We ran HSE06 on r²SCAN geometries on an O atom (neighbours Ga at 1.84 Å (which has 4 O), In at 2.17 Å (6 O), In at 2.22 Å (6 O), In at 2.59 Å (6 O); 3.96 Å from the defect) at an O vacancy holding one H (charge +1; as H on metal; the missing O was bonded to 2 Ga and 1 Zn; nearest metals Zn at 2.2 Å, Ga at 2.2 Å, Ga at 2.4 Å, Zn at 2.8 Å and Ga at 3.2 Å) in amorphous InGaZnO4 (remark: such values missed their lab check; a learned potential made the glass) and found that its ¹⁷O NMR quadrupolar coupling parameter C_Q is 4.59 MHz and its electric field gradient asymmetry parameter is 0.08.
When the gas-phase dissociation HfCl3Br⁻ → HfCl2Br + Cl⁻ is calculated with ωB97M-V//ωB97X-D3(BJ) (remark: not checked against measurements), the dissociation energy at 0 K is 2.86 eV.
When the gas-phase dissociative electron attachment e⁻ + Rh(EtCp)(C2H4) → Rh(C2H4)⁻ + EtCp is calculated with PBE0-D3(BJ)//ωB97X-D3(BJ) (remark: not checked against measurements), the minimum energy thermochemically required for the reaction at 0 K is 2.70 eV.
We ran PBE0-D3(BJ)/SMD//B3LYP-D4 on rupture of the In–O bond of In(OH)2(H2O)-OIn(OH)2(H2O) (a molecular model of In2O3) on attack by acetic acid in water (3 extra explicit H2O, [etchant] = 1 M, incoming ligand coordinates to the metal first) (remark: this method missed its lab check; the change with temperature is unreliable; the metal has fewer neighbors than in many solids, so may react far more easily than its film; the metal may hold too few waters; ωB97M-V's barriers on metals are below measured ones; forms with a further bridge, which can be much lower, were left out) and found that its log10 of the reaction rate per bond in 1/s from the Eyring equation at 80 °C with 1 M etchant is 7.0.
We ran HSE06 (partly with r²SCAN force constants) + T-matrix and Boltzmann transport on the point defect Bi_Zn in zinc oxide (q = +1, defect density 1×10²⁰ cm⁻³, without phonon-carrier scattering, orientational average) (remark: the same calculation in r2SCAN missed its lab check on dopants that give free carriers; the defect's scattering is probably a little low) and found that its lattice thermal conductivity (T = 300 K, boundary mean free path Λb = 20 nm) is 8.78 W/(m K), its lattice thermal conductivity (T = 300 K, boundary mean free path Λb = 100 nm) is 14.5 W/(m K) and its lattice thermal conductivity (T = 300 K, boundary mean free path Λb = 1000 nm) is 19.4 W/(m K).
We ran transition-state theory on optB88-vdW//r²SCAN+rVV10 on the reaction O-H* + Ru(EtCp)2 → O-Ru(EtCp)* + EtCpH (Ru(EtCp)2 = bis(ethylcyclopentadienyl)ruthenium) at a full inhibitor layer of acetic acid (bound by AcOH + OH* → C2H3O2* + H2O; 3.4 per nm²), less one molecule per cell, on model native oxide of W: a-WO3, 4.1 OH nm⁻² (1.46 nm² supercell, gas pressure 10 Pa) (remark: not checked against measurements; from a constrained structure, not a true saddle; its electronic state is in doubt; one patch of a glass that a learned potential made; with estimated vibrations) and found that its Arrhenius activation energy of the surface reaction starting from the adsorbed state at 250 °C is 1.37 eV and its log10 of the rate constant from the adsorbed state in s⁻¹ at 250 °C is -0.1.
When the point defect N_i in monoclinic zirconia (charge +2, spin 1/2, about C1 symmetry, nucleus: Zr with 7 O at 2.04 to 2.46 Å, 3.3 Å from the atom with the most spin) is calculated with PBEsol on HSE06 geometries, the CQ(⁹¹Zr) is -39.7 MHz and the atomic spin population (Voronoi partitioning) is 0.011 electrons.
When the point defect Ir_Si in alpha-quartz silica (μ_tot(q = +1) = 2 μB, μ_tot(q = 0) = 3 μB, q = +1 in a metastable atomic configuration) is calculated with DFT-HSE06, the configuration coordinate displacement ΔQ for the +1/0 transition is 3.95 amu^½ Å and the peak atomic displacement for the +1/0 charge-state pair is 0.32 Å.
We ran DFT-r2SCAN on polar orthorhombic (Pca21) ZrO2 with Ge on 3.12% of the cation sites (stress-free, one quasi-random Zr31GeO64 cell, single domain, axis 1 the long one and 3 along the polarization as counted from fluorite) (remark: not checked against measurements) and found that its elastic constant C11 is 320 GPa, its elastic constant C22 is 377 GPa, its elastic constant C33 is 381 GPa, its elastic constant C23 is 127 GPa, its elastic constant C13 is 95 GPa and its elastic constant C12 is 120 GPa.
We ran r²SCAN+rVV10//rev-vdW-DF2 on acetylacetonate dissociation into CH3C(O)CHC(CH2)O and H on the Al/Sc-terminated (111) surface of Al3Sc (acac: acetylacetonate) (remark: the same calculation in rev-vdW-DF2 missed its lab check) and found that its activation barrier relative to the adsorbed reactant is 0.78 eV.
When CsCl-type NiAl(110) with an ordered adlayer of one O atom per primitive surface cell (minimal surface repeat unit) is calculated with r²SCAN + Boltzmann transport (remark: this method missed its lab check on pure metals; the layer's order was imposed; the layer has no moiré or disorder to scatter from), the degree of diffuse electron scattering, 1 - p (0 when purely specular) is 0.820, the surface-scattering contribution to the resistivity–thickness product per surface, thick-film limit, averaged over current directions is 11.36 μΩ cm nm, the resistivity increase due to surface scattering times film thickness, per surface, for thick films carrying current along [001] is 6.06 μΩ cm nm and the resistivity increase due to surface scattering times film thickness, per surface, for thick films carrying current along [1-10] is 16.68 μΩ cm nm.
We ran LAK ΔSCF on r²SCAN geometries on the nearest metal to an H on metal at interstitial H (charge -1) in a-InGaZnO (In:Ga:Zn = 1:4:1) (remark: not checked against measurements; a learned potential made the glass; without the cell's charged background, about 0.2 eV higher per unit of positive charge; some sites include a lasting rearrangement of the glass; most sites probably have a lower form) and found that its average Ga 2p chemical shift at 6 gallium sites from the mean gallium binding energy in the defect-free film is -0.37 eV, its lowest Ga 2p chemical shift from the mean gallium binding energy in the defect-free film (6 sites where the atom is gallium) is -0.67 eV and its shift in Ga 2p core-electron binding energy (ΔCEBE) from the Ga average of the film without defects, maximum of 6 gallium sites is -0.17 eV.
When 3C-SiC (F-43m) with Sb on 6.25% of the C sites (3.0×10²¹ cm⁻³) (periodic array of neutral dopants, at the undoped r2SCAN lattice, no spin-orbit coupling) is calculated with TASK on r²SCAN geometries (remark: the same calculation in HSE06 missed its lab check), the Drude effective mass of the dopant-free host with as many conduction electrons, modelled with rigid bands is 0.385 m0 and the unscreened intraband plasma energy ħω_p of the dopant-free host with the Fermi level rigidly shifted to the same electron density is 3.29 eV.
When the point defect N_i in tetragonal lead titanate in P4mm is calculated with DFT-r2SCAN (remark: the spin is unsure; a lower state may be missing), the no. of unpaired electrons for defect charge +3 is 0.0, the no. of unpaired electrons for defect charge +1 is 0.0, the no. of unpaired electrons for defect charge 0 is 1, the no. of unpaired electrons for defect charge -1 is 0.0 and the no. of unpaired electrons for defect charge -3 is 0.0.
When interstitial H in amorphous In-Ga oxide (In:Ga = 1:2) (180-atom sample no. 1, Fermi level at the conduction band minimum, against ½H2) is calculated with DFT-HSE06 (remark: a learned potential made the glass; not checked against measurements), the formation energy E^f[X^q] of the lowest-energy site, q = +1 is -0.85 eV and the E_form at the most stable site (q = -1, hydride only for q = -1) is 0.48 eV.
When the gas-phase dissociation HfCl3(OSiH3) → HfCl3 + SiH3O is calculated with CCSD(T)//ωB97X-D3(BJ) (remark: not checked against measurements), the bond dissociation energy D_0 is 6.19 eV.